Within r²SCAN, HfV2N3 [Immm] is found to have a density of 8.81 g/cm³, an energy above competing phases of 40 meV/atom, a cohesive energy of 6.51 eV/atom and a states at Fermi level of 0.27 per eV per atom. Within LDA, triclinic La4Si4O13 [P-1] is found to have a density of 5.35 g/cm³ and an energy above competing phases of 43 meV/atom. tetragonal intermetallic La2YGa [P4/mmm] was studied in r²SCAN, where its density equals 6.29 g/cm³, its energy above competing phases equals 120 meV/atom, its cohesive energy equals 3.98 eV/atom and its states at Fermi level equals 0.93 per eV per atom. Within vdW-DF-cx, trigonal Na2BaBi3ReO13 [P-3] is found to have a density of 6.36 g/cm³ and an energy above competing phases of 39 meV/atom. Within r2SCAN+rVV10, orthorhombic beryllium selenide Be15Se17 [Cmm2] is found to have a density of 4.31 g/cm³, an energy above competing phases of 48 meV/atom and a cohesive energy of 4.09 eV/atom. cubic RaBaAlNbO6 [F-43m] was studied in r²SCAN, where its density equals 7.41 g/cm³, its energy above competing phases equals 53 meV/atom and its cohesive energy equals 6.21 eV/atom. trigonal gallium vanadium oxide Ga16V2O29 [P321] was studied in r2SCAN+rVV10, where its density equals 5.73 g/cm³, its energy above competing phases equals 38 meV/atom and its cohesive energy equals 5.13 eV/atom. Within r2SCAN+rVV10, RbCuZrTeSe2 [Cmcm] is found to have a density of 5.28 g/cm³ and a cohesive energy of 4.33 eV/atom. Within r2SCAN+rVV10, triclinic MoGa6Al7Sb6As7Se [P1] is found to have a density of 4.72 g/cm³, an energy above competing phases of 188 meV/atom and a cohesive energy of 3.51 eV/atom. triclinic Cs3SeS4 [P1] was studied in r2SCAN+rVV10, where its density equals 3.64 g/cm³, its energy above competing phases equals 31 meV/atom and its cohesive energy equals 3.10 eV/atom. Within r²SCAN, orthorhombic magnesium platinum chloride MgPtCl4 [Cmmm] is found to have a density of 3.77 g/cm³, an energy above competing phases of 162 meV/atom and a cohesive energy of 3.31 eV/atom. triclinic Ti2GeO6 [P-1] was studied in r²SCAN, where its density equals 3.64 g/cm³, its energy above competing phases equals 69 meV/atom and its cohesive energy equals 6.12 eV/atom. trigonal platinum antimonide Pt8Sb [P-3m1] was studied in r²SCAN, where its density equals 19.58 g/cm³, its energy above competing phases equals 37 meV/atom, its cohesive energy equals 5.41 eV/atom and its states at Fermi level equals 1.11 per eV per atom. Co47BeSi23B [Pm] was studied in r²SCAN, where its density equals 7.65 g/cm³, its energy above competing phases equals 31 meV/atom, its cohesive energy equals 5.01 eV/atom and its states at Fermi level equals 0.47 per eV per atom. Within r2SCAN+rVV10, trigonal InGaSbAs [P3m1] is found to have a density of 5.59 g/cm³, an energy above competing phases of 44 meV/atom and a cohesive energy of 3.16 eV/atom. Within r2SCAN+rVV10, trigonal sodium strontium oxide Na2SrO2 [P-3m1] is found to have a density of 3.70 g/cm³, an energy above competing phases of 17 meV/atom and a cohesive energy of 4.01 eV/atom.